Simulation summary

- beta-diindium triselenide, under biaxial strain of +3% in the (0001) plane: PBE+D3(BJ) ε_zz (z normal to the (0001) plane) -3.272 %
- CdZnO2 [P3m1], +1.5% biaxial strain in the (0001) plane: PBE ε_zz (z normal to the (0001) plane) -1.420 %
- InAl3O6 [R3], under biaxial strain of +2% in the (0001) plane: PBEsol ε_zz (z normal to the (0001) plane) -1.225 %
- Zr3Al3C5 [P63/mmc], under biaxial strain of -1% in the (0001) plane: r2SCAN ε_zz (z normal to the (0001) plane) 0.494 %
- SnSi5C6 [P3m1], under biaxial strain of -2.4% in the (0001) plane: PBE ε_zz (z normal to the (0001) plane) 0.552 %
- 3R-molybdenum diselenide, under biaxial strain of +2% in the (0001) plane: PBE+D3(BJ) ε_zz (z normal to the (0001) plane) -1.225 %
- Ga4Al2N3P3 [P3m1], under biaxial strain of -1% in the (0001) plane: PBEsol ε_zz (z normal to the (0001) plane) 0.522 %
- TiMoN2 [P-6m2], under biaxial strain of +1.6% in the (0001) plane: PBE ε_zz (z normal to the (0001) plane) -0.575 %
- Ge7Sn [P3m1], under biaxial strain of -1.5% in the (0001) plane: PBE ε_zz (z normal to the (0001) plane) 0.564 %
- Cr3Co3Ir2 [P-6m2], under biaxial strain of +0.8% in the (0001) plane: LDA ε_zz (z normal to the (0001) plane) -0.505 %
- CdPSe3 [R-3], under biaxial strain of +2% in the (0001) plane: r²SCAN+D3(BJ) ε_zz (z normal to the (0001) plane) -1.222 %
- WC-type tantalum mononitride, under biaxial strain of +1.2% in the (0001) plane: PBEsol ε_zz (z normal to the (0001) plane) -0.430 %
- NbVN2 [P3m1], under biaxial strain of +1% in the (0001) plane: PBE ε_zz (z normal to the (0001) plane) -0.414 %
- Hg2PBr [R3m], +1.5% biaxial strain in the (0001) plane: PBE+D3(BJ) ε_zz (z normal to the (0001) plane) -0.862 %
- TiSiC2 [R3m], under biaxial strain of -1% in the (0001) plane: PBEsol ε_zz (z normal to the (0001) plane) 0.541 %
- MnNiAs2 [P-3m1], -2.4% biaxial strain in the (0001) plane: PBE (remark: not the ground state) ε_zz (z normal to the (0001) plane) 2.539 %
- CrNbS4 [P-6m2], under biaxial strain of +1% in the (0001) plane: rVV10 (remark: doubtful) ε_zz (z normal to the (0001) plane) -0.340 %
- hcp Ir [P63/mmc], -2% biaxial strain in the (0001) plane: r2SCAN ε_zz (z normal to the (0001) plane) 1.770 %
- In3GaSe2S2 [R3m], +3% biaxial strain in the (0001) plane: PBE+D3(BJ) ε_zz (z normal to the (0001) plane) -2.224 %
- hexagonal diplatinum silicide, under biaxial strain of -1.5% in the (0001) plane: PBEsol ε_zz (z normal to the (0001) plane) 2.444 %
- ZrTiVN [P-6m2], under biaxial strain of -2% in the (0001) plane: PBEsol ε_zz (z normal to the (0001) plane) 1.324 %
- GeBi4Te7 [P-3m1], under biaxial strain of -1.5% in the (0001) plane: rev-vdW-DF2 ε_zz (z normal to the (0001) plane) 1.679 %
- C40 tantalum digermanide, under biaxial strain of +0.75% in the (0001) plane: PBEsol ε_zz (z normal to the (0001) plane) -0.249 %
- HfZrTiN3 [P3m1], -1.2% biaxial strain in the (0001) plane: r2SCAN ε_zz (z normal to the (0001) plane) 1.010 %